{"compound": "CaGa", "space_group": "Cmcm", "method": "rSCAN", "remark": "doubtful", "mean magnitude of the group velocity on the Fermi surface [10⁵ m/s]": 5.635}
{"compound": "ZrN", "space_group": "P63/mmc", "system": "under uniaxial strain of +1.5% in the [11-20] direction, other dimensions fixed", "method": "PBEsol", "remark": "doubtful", "mean magnitude of the group velocity on the Fermi surface [10⁵ m/s]": 4.707}
{"compound": "AuGaSe2", "space_group": "P3m1", "method": "SCAN", "remark": "doubtful", "mean magnitude of the group velocity on the Fermi surface [10⁵ m/s]": 3.121}
{"compound": "Li2InSb", "space_group": "P4/mmm", "system": "biaxial ε∥ = +1.6%, (001) plane", "method": "PBEsol", "remark": "doubtful", "mean magnitude of the group velocity on the Fermi surface [10⁵ m/s]": 9.562}
{"compound": "BaGd", "space_group": "Pm-3m", "system": "biaxial ε∥ = -2%, (001) plane", "method": "r²SCAN", "mean magnitude of the group velocity on the Fermi surface [10⁵ m/s]": 3.893, "maximum local spin moment [Bohr magnetons]": 7.067}
{"compound": "AgAuCuBi", "space_group": "P3m1", "method": "PBE", "remark": "doubtful", "mean magnitude of the group velocity on the Fermi surface [10⁵ m/s]": 8.811}
{"compound": "anti-CdI2-type Ta2C", "system": "biaxial ε∥ = -1.2%, (0001) plane", "method": "PBEsol", "remark": "doubtful", "mean magnitude of the group velocity on the Fermi surface [10⁵ m/s]": 3.924}
{"compound": "TiVMnFe", "space_group": "P4mm", "system": "under 5 GPa", "method": "PBEsol", "mean magnitude of the group velocity on the Fermi surface [10⁵ m/s]": 3.594}
{"compound": "alpha′-Ag3In", "space_group": "Pm-3m", "method": "BLYP", "mean magnitude of the group velocity on the Fermi surface [10⁵ m/s]": 11.49}
{"compound": "AgAl3", "space_group": "Cmmm", "system": "on the lattice of CuAl3", "method": "r²SCAN", "remark": "doubtful", "mean magnitude of the group velocity on the Fermi surface [10⁵ m/s]": 10.27}
{"compound": "Au3La", "space_group": "Fm-3m", "system": "on the lattice of Mg3La", "method": "PBE", "mean magnitude of the group velocity on the Fermi surface [10⁵ m/s]": 7.263}
{"compound": "CuAu3", "space_group": "Pm-3m", "method": "PBEsol", "mean magnitude of the group velocity on the Fermi surface [10⁵ m/s]": 8.959, "G_VRH [GPa]": 36.31, "VRH Young's modulus [GPa]": 101.8, "elastic tensor component C11 [GPa]": 203.5, "elastic tensor component C12 [GPa]": 157.9, "elastic tensor component C44 [GPa]": 49.57}
{"compound": "L12 AuAg3", "space_group": "Pm-3m", "method": "PBEsol", "remark": "doubtful", "mean magnitude of the group velocity on the Fermi surface [10⁵ m/s]": 10.72, "ΔE (vs. R-3m phase) [meV per atom]": -19.37}
{"compound": "PbVN2", "space_group": "R-3m", "method": "PBEsol", "mean magnitude of the group velocity on the Fermi surface [10⁵ m/s]": 4.656}
{"compound": "PtCoOSe", "space_group": "R3m", "system": "+0.75% strain applied along the [1-100] axis", "method": "PW91", "mean magnitude of the group velocity on the Fermi surface [10⁵ m/s]": 2.871, "elastic strain energy [meV per atom]": 0.287, "uniaxial stress (+ tensile, − compressive) [GPa]": 0.867}
{"compound": "MnTe", "space_group": "P63/mmc", "system": "under 2 GPa", "method": "LDA", "mean magnitude of the group velocity on the Fermi surface [10⁵ m/s]": 3.421, "maximum local spin moment [Bohr magnetons]": 4.011, "measured": "MnTe (NiAs type, P63/mmc) at ambient pressure: ordered moment 5 μB (for Mn)"}